Within GGA-PBEsol, YScO3 with the ilmenite structure (fully optimized at 0 GPa) (remark: not checked against measurements; the ilmenite-type cell's phonons weren't tested) is found to have an energy difference ΔE relative to the perovskite structure of 216.2 meV per formula unit.
A Ga atom (neighbours O at 1.84, 1.86 and 1.91 Å; nearest metal Ga at 3.00 Å; 1.6 Å from the defect) with the most spin in its sphere at an O vacancy (charge +1; the missing O was bonded to 3 Ga; nearest metals Ga at 1.6 Å, Ga at 1.9 Å, Ga at 2.3 Å, Ga at 3.0 Å and Ga at 3.7 Å) in non-crystalline Ga2O3 was studied in LAK on r2SCAN geometries (remark: not checked against measurements; a learned potential made the glass; the isotropic part lacks core polarization; this form is never the stable one in HSE06), where its ⁶⁹Ga Fermi-contact hyperfine constant equals 2092 MHz, its smallest-magnitude principal value of the ⁶⁹Ga hyperfine tensor equals 2009 MHz, its intermediate-magnitude principal value of the ⁶⁹Ga hyperfine tensor equals 2012 MHz and its largest-magnitude principal value of the ⁶⁹Ga hyperfine tensor equals 2255 MHz.
a single Cu adatom at a B step (with a triangular microfacet), with Si in every second site of its edge, of Cu(111) was studied in transition-state theory on RPBE with r2SCAN+rVV10's prefactor (remark: the same calculation in r2SCAN+rVV10 missed its lab check on barriers; the added element's arrangement is assumed), where its jump rate per path parallel to the step at its foot, 25 °C equals 41000 s⁻¹, its jump rate per path parallel to the step at its foot, 100 °C equals 1.5e+06 s⁻¹, its jump rate per path parallel to the step at its foot, 250 °C equals 9.1e+07 s⁻¹ and its jump rate per path parallel to the step at its foot, 400 °C equals 8.9e+08 s⁻¹.
In diffusing by the vacancy mechanism in NiAl (Pm-3m) (Al sublattice, paired with V_Al, rich limits at the elemental references or the onset of spontaneous vacancy formation, other compounds not considered) was studied in RPBE on r2SCAN geometries (remark: the same calculation in r2SCAN missed its lab check; an upper bound; diffusion in real samples may be far faster), where its activation energy for diffusion including vacancy formation in the nickel-rich limit equals 2.35 eV and its activation energy for diffusion including vacancy formation in the aluminum-rich limit equals 3.39 eV.